Computed values

PBE0-D3(BJ)/SMD//B3LYP-D4 run on hydrolytic Si–O bond scission of Si(CH₃)₃-OSi(CH₃)₃ by H₃O⁺ in aqueous acid, extra explicit H2O: 3, etchant: 1 mol/L, pathway: direct, no adduct (remark: this method missed its lab check; the change with temperature is unreliable; a structure keeps a stray imaginary mode; probably too high, as the hydronium must stay beside the bond) finished: log10 of the reaction rate per bond in 1/s from the Eyring equation at 80 °C with 1 M etchant = -2.0, log10 of the reaction rate per bond in 1/s from the Eyring equation at 160 °C with 1 M etchant = -0.7
LC-ωPBE-D3(BJ)/SMD//B3LYP-D4 run on the aqueous cleavage of the Si-N bond of Si(NH2)2(OH)-NHSiH3 (a cluster model of silicon nitride) by acid hydrolysis with H3O⁺, 3 further explicit waters, etchant at 1 mol/L, associative path (remark: this method missed its lab check; the change with temperature is unreliable; probably overstates the barrier, as another protonated group would leave first; ωB97M-V's Si-N barriers are far below those from measured etch rates) finished: log10 of the reaction rate per bond in 1/s from the Eyring equation at 80 °C with 1 M etchant = 5.0, log10 of the reaction rate per bond in 1/s from the Eyring equation at 160 °C with 1 M etchant = 6.2